Calculated properties

compound  case  theory  remark  result
non-crystalline Ga2O3  Ga atom (bonded to 4 O at 1.83 to 1.89 Å), sample 5, generated by quenching, no defect introduced  r²SCAN with semicore states  such values missed their lab check; a learned potential made the glass; the sign means little, as η is near 1  ⁷¹Ga quadrupole coupling constant (C_Q) 16.3 MHz
a-GaZnO (Ga:Zn = 2:1)  Ga atom (bonded to 4 O; 3.90 Å from the defect) at an O vacancy holding one H (charge -1; as H on metal; the missing O was bonded to 3 Ga; nearest metals Ga at 1.5 Å, Ga at 1.7 Å, Ga at 2.1 Å, Zn at 3.6 Å and Ga at 3.6 Å)  DFT-r2SCAN  such values missed their lab check; a learned potential made the glass; metals trap two of the electrons  ⁷¹Ga quadrupole coupling constant (C_Q) -18.0 MHz; ηQ 0.57
amorphous InGaZnO_x (In/Ga/Zn molar ratio 1/4/1)  Ga atom (bonded to 5 O; 3.65 Å from the defect) at an O vacancy with one H 2.0 Å away (charge -1; as H on metal; the missing O was bonded to 1 In and 2 Ga; the metals nearest to the vacant site are Ga at 1.5 Å, In at 1.6 Å, Ga at 2.3 Å, Ga at 3.3 Å and Zn at 3.6 Å)  DFT-r2SCAN  such values missed their lab check; a learned potential made the glass; metals trap two of the electrons, and in HSE06 such forms are almost never as stable as charge +1  ⁷¹Ga quadrupole coupling constant (C_Q) 23.7 MHz; ηQ 0.27
a-GaZnO (Ga:Zn = 1:1)  Ga atom (bonded to 4 O; 3.04 Å from the defect) at interstitial H (charge -1; as a hydroxyl; nearest metals Ga at 2.3 Å, Zn at 2.4 Å, Zn at 2.6 Å, Zn at 2.7 Å and Zn at 2.9 Å)  LAK on r²SCAN geometries  such values missed their lab check; a learned potential made the glass; metals trap two of the electrons  ⁷¹Ga quadrupole coupling constant (C_Q) 19.9 MHz
a-GaZnO (Ga:Zn = 5:1)  Ga atom (bonded to 5 O at 1.91 to 2.07 Å), sample 6, generated by quenching, no defect introduced  r²SCAN with semicore states  such values missed their lab check; a learned potential made the glass; the sign means little, as η is near 1  ⁷¹Ga quadrupole coupling constant (C_Q) 15.5 MHz
amorphous In-Ga oxide (In:Ga = 1:5)  Ga atom (bonded to 4 O; 3.33 Å from the defect) at interstitial H (charge -1; as a hydroxyl; nearest metals In at 2.5 Å, Ga at 2.6 Å, Ga at 2.6 Å, In at 3.0 Å and Ga at 3.2 Å)  DFT-r2SCAN  such values missed their lab check; a learned potential made the glass; metals trap two of the electrons, and in HSE06 such forms are almost never as stable as charge +1  ⁷¹Ga quadrupole coupling constant (C_Q) -20.4 MHz; ηQ 0.61
a-InGaO (In:Ga = 1:2)  Ga atom (bonded to 4 O; 2.91 Å from the defect) at an O vacancy holding one H (charge -1; as H on metal; the missing O was bonded to 3 Ga; nearest metals Ga at 1.9 Å, Ga at 2.2 Å, Ga at 2.5 Å, Ga at 2.5 Å and Ga at 2.9 Å)  LAK on r²SCAN geometries  such values missed their lab check; a learned potential made the glass; metals trap two of the electrons, and in HSE06 such forms are almost never as stable as charge +1; includes a lasting rearrangement of the glass  ⁷¹Ga quadrupole coupling constant (C_Q) -19.7 MHz
amorphous InGaZnO_x (In/Ga/Zn molar ratio 2/3/1)  Ga atom (bonded to 4 O at 1.84 to 1.87 Å), sample 3, generated by quenching, no defect introduced  r²SCAN with semicore states  such values missed their lab check; a learned potential made the glass  ⁷¹Ga quadrupole coupling constant (C_Q) -15.0 MHz